CsAlTe2 in C2/m was studied in r2SCAN+rVV10, where its heat of formation equals -1.0 eV/atom.
PtSeO₃ in P2₁/m, #11 was studied in HSE06+D3, where its mean atomic volume equals 14 Å³/atom.
Within r2SCAN, TaRh2 in Pnma is found to have a heat of formation of -0.6 eV/atom.
Ag₇Bi₈As₉ in P2₁/m, #11 was studied in r2SCAN+rVV10, where its heat of formation equals 0.0 eV/atom.
Within r2SCAN, Y₅Sb₄ in Cmce, #64 is found to have a largest site-resolved magnetic moment of 0.26 Bohr magnetons, a saturation magnetisation μ_0M_s of 0.11 T, an unsigned degree of spin polarisation at EF of 8 % and a ferromagnetic stabilization energy relative to the lowest competing magnetic order of 16 meV per magnetic atom.
The (10-12) surface of VRe2N2 in P63/mmc was studied in r2SCAN, where its surface energy γ equals 3.0 J/m^2.
Within the study of doping limits (r2SCAN, against HSE06's band edges), cubic GaAs is found to have an n-type Fermi-level pinning position below the conduction band edge of -0.34 eV, a lowest Fermi level attainable by p-type doping, referenced to the VBM of -0.92 eV and a lower of the n-type and p-type doping limits of -0.92 eV.
Within r2SCAN+rVV10, HgCd₅Te₆ in P31m, #157 is found to have a net spin moment of 0.0 μB per atom.
AcFeO₃ in Pm3̄m, #221 was studied in r2SCAN, where its rigidity modulus equals 99 GPa and its elastic modulus equals 251 GPa.
CsHf₃N₄ in R3̄m, #166 was studied in r2SCAN, where its rigidity modulus equals 92 GPa and its elastic modulus equals 231 GPa.
NaLiV₂Mo₂O₁₂ in C2/m, #12 was studied in r2SCAN+rVV10 (remark: the magnetic order is undecided), where its net spin moment equals 0.0 μB per atom.
A V_Ce (q = 0) center in BaCeO₃ in Pnma, #62 was studied in r2SCAN, where its vacancy-induced change in total magnetic moment equals 2 Bohr magnetons.
Within r2SCAN, CuInMo₃O₈ in P6₃mc, #186 is found to have a net spin moment of 0.0 μB per atom.
Sb₃Te₂S in P3̄m1, #164 was studied in r2SCAN+rVV10, where its net spin moment equals 0.0 μB per atom.
Within r2SCAN, Ba3Ti2Nb2O12 in R3m is found to have a net spin moment of 0.0 μB per atom.
FeSiN₂ in Pna2₁, #33 was studied in r2SCAN, where its mean atomic volume equals 10 Å³/atom.